First-principles data

r²SCAN predicts that an H atom (neighbours Zn at 1.59 Å (which has 3 O), Zn at 1.68 Å (3 O); nearest O at 2.51 and 2.57 Å) at an O vacancy holding one H (charge 0; as H on metal; the missing O was bonded to 2 In and 2 Zn; nearest metals Zn at 1.7 Å, Zn at 1.7 Å, In at 2.7 Å, Ga at 3.0 Å and In at 3.2 Å) in amorphous InGaZnO4 (cooled at 270 K/ps) (remark: not checked against measurements; a learned potential made the glass; the structure isn't a minimum in HSE06; it may ionize in a larger cell; this form is never the stable one in HSE06) has an isotropic hyperfine constant A<sub>iso</sub> of ¹H of 10.8 MHz, a smallest-magnitude principal value of the ¹H hyperfine tensor of 9.4 MHz, a middle eigenvalue of the ¹H hyperfine matrix (ordered by magnitude) of 10.2 MHz and a largest-magnitude principal value of the ¹H hyperfine tensor of 12.6 MHz.